Simulation summary

- NiCu2In4Sn2 in P-3m1: PBEsol total magnetic moment per atom 0.0 μB/atom
- rubidium silver tantalum selenide (RbAg2TaSe4) in I222, orthorhombic: r2SCAN+rVV10 total magnetic moment per atom 0.0 μB/atom
- Ti-V-W-Hg compound TiV4W8Hg2 in C2/m, monoclinic: r2SCAN total magnetic moment per atom 0.0 μB/atom
- strontium bismuth antimonide (Sr5Bi2Sb2) in Cmce, orthorhombic: r2SCAN+rVV10 total magnetic moment per atom 0.0 μB/atom
- barium scandium oxide (Ba2Sc2O5) in P4/mbm, tetragonal: r2SCAN total magnetic moment per atom 0.0 μB/atom
- iridium germanide (IrGe) in Pnma, orthorhombic: r2SCAN total magnetic moment per atom 0.0 μB/atom
- Mg-Ni-Pt compound Mg2NiPt in Fm-3m, cubic: r2SCAN (remark: the magnetic order is undecided) total magnetic moment per atom 0.0 μB/atom
- CF-type CaAl2O4: r2SCAN total magnetic moment per atom 0.0 μB/atom